Simulation summary

* TiVGaC in P-3m1: r2SCAN elastic constant C11 346 GPa, elastic constant C12 78.2 GPa, elastic constant C13 89.5 GPa, elastic constant C33 315 GPa, elastic constant C44 132 GPa, elastic constant C14 -0.5 GPa
* Y2SeS in R-3m: r2SCAN elastic constant C11 143 GPa, elastic constant C12 55.9 GPa, elastic constant C13 65.6 GPa, elastic constant C33 133 GPa, elastic constant C44 68.7 GPa, elastic constant C14 31.9 GPa